Task: estimate the ωB97M-V//ωB97X-D3(BJ) result for the gas-phase oxidative addition Ru(Me-amd)2(CO) + CH3CH2I → Ru(Me-amd)2(C2H5)I(CO) (Me-amd: N,N'-dimethylacetamidinate).
Answer: Eckart tunneling correction factor for the highest transition state at 100 °C 1.1, Eckart tunneling correction factor for the highest transition state at 200 °C 1, Eckart tunneling correction factor for the highest transition state at 300 °C 1 and Eckart tunneling correction factor for the highest transition state at 400 °C 1

Task: estimate the ωB97M-V//ωB97X-D3(BJ) result for the vapor-phase conversion of RhCl(PF3)2 and SiH2I2 into RhI(PF3)2 and SiH2ClI by exchange of ligands.
Answer: Eckart tunneling correction factor for the highest transition state at 100 °C 1, Eckart tunneling correction factor for the highest transition state at 200 °C 1, Eckart tunneling correction factor for the highest transition state at 300 °C 1 and Eckart tunneling correction factor for the highest transition state at 400 °C 1